Calculated properties

an extra In atom in amorphous Si4O5N2 (mean over cells' lowest sites) was studied in HSE06 on r2SCAN geometries (remark: not checked against measurements; a learned potential made the glass), where its (+3/+2) thermodynamic transition level above the valence band edge equals 0.05 eV and its (+2/+1) thermodynamic transition level above the valence band edge equals 0.60 eV.